DFT results

B2GP-PLYP-D3(BJ)//ωB97X-D3(BJ) predicts that the gas-phase dissociative electron attachment e⁻ + TiCl3(OAc) → TiCl3 + OAc⁻ (remark: not checked against measurements) has a thermochemical threshold energy at 0 K of 1.05 eV. HSE06 at r2SCAN's lattice predicts that B on Si's site next to Hf on Si's site in β-Si3N4 (P63/m) (charge 0, C1 but nearly Cs symmetry, local vibrational mode: the 2nd highest of 3, in a phonon gap) (remark: its lab check passed, but had no case like this; may lie within the host's longitudinal optical band) has a harmonic wavenumber of 779 cm-1.